Calculated properties

formula	system	theory	remark	¹⁷O quadrupolar coupling constant C_Q [MHz]
a-InGaZnO4 at a low density of 5.24 g/cm³	O atom (bonded to 2 In, 1 Ga and 1 Zn; to 2 In and 1 Zn without the defect; 3.58 Å from the defect) at interstitial H (charge +1; as a hydroxyl; nearest metals Zn at 2.4 Å, Zn at 2.4 Å, In at 2.7 Å, In at 2.7 Å and In at 2.7 Å)	LAK on r²SCAN geometries	such values missed their lab check; a learned potential made the glass; the sign means little, as η is near 1	2.81